DFT results

compound  system  functional  remark  reaction energy with each species adsorbed separately [eV]
the reaction HCOOH* → HCOO* + H* on Rh(211) precovered with 1.7 (MeCp) per nm²  1.78 nm² cell  rev-vdW-DF2  not checked against measurements; the layer has a lower arrangement that the search missed  -0.99
the reaction CF* → C* + F* on Ir(100)  -  optB88-vdW//rev-vdW-DF2  not checked against measurements  -0.03
scission of SiH3CH3* into CH3* and SiH3* on Si-terminated MoSi2 (112) in its tetragonal form, precovered with 5.6 I atoms per nm²  periodic surface cell of 1.24 square nanometres  r²SCAN+rVV10//rev-vdW-DF2  not checked against measurements; the surface itself rearranges; the search may have missed a lower arrangement of the layer  0.25
Al(C2H5)Cl2* → Al(C2H5)Cl* + Cl* on the Al-terminated Ni2Al3(10-11) surface  -  RPBE//rev-vdW-DF2  this method puts whole depositions too far uphill  0.10
reaction Al(iPr-amd)I* → AlI* + iPr-amd* on Al/Cu-terminated η2-CuAl(001) (axes b < c < a)  iPr-amd: N,N'-diisopropylacetamidinate  rev-vdW-DF2  this method puts whole depositions too far uphill  0.21
surface reaction CH3CH(CH3)NC(CH3)N* → CH3CH(CH3)NCCH3* + N* over θ-CuAl2(101) (Al/Cu termination)  -  r²SCAN+rVV10//rev-vdW-DF2  not checked against measurements; the surface itself rearranges  0.06